DFT results

r2SCAN predicts that Ca5Pd2Ag2 (No. 64) has an absorption of a small sphere in water (400 to 700 nm) of 36 μm²/μm³ and an absorption of a small sphere in water (700 to 1350 nm) of 6.7 μm²/μm³. r²SCAN+rVV10 predicts that La2IrTe (R-3m) has an absorption of a small sphere in water (400 to 700 nm) of 7.9 μm²/μm³ and an absorption of a small sphere in water (700 to 1350 nm) of 7.0 μm²/μm³. r²SCAN+rVV10 gives Ba2MgPt3Sb4 (No. 115) an absorption of a small sphere in water (400 to 700 nm) of 18 μm²/μm³ and an absorption of a small sphere in water (700 to 1350 nm) of 9.9 μm²/μm³. r2SCAN predicts that antifluorite Rh2P has an absorption of a small sphere in water (400 to 700 nm) of 20 μm²/μm³ and an absorption of a small sphere in water (700 to 1350 nm) of 7.5 μm²/μm³.